formula; space group; functional; result
Ta4Cr; R-3m; r²SCAN; "density 15.40 g/cc; average distance from each atom to its closest neighbor 2.719 Å; cell parameter a 4.556 Å; lattice constant c 13.96 Å; average distance from the Cr site to its 8 nearest neighbors 2.746 Å"
RbSi (rubidium silicide); P3m1; r2SCAN+D3(BJ); "density 2.602 g/cc; average distance from each atom to its closest neighbor 2.919 Å; cell parameter a 3.986 Å; lattice constant c 10.54 Å; avg. 1NN shell distance (Rb site) 3.499 Å"